AuCuSn2 (space group P-3m1), +1% equibiaxial strain in (0001)
functional: GGA-PBEsol
density of states within about 0.4 eV of the Fermi energy: 0.334 states/eV per atom
strain energy: 1.874 meV per atom
⟨σ_∥⟩ (tension positive): 1.644 GPa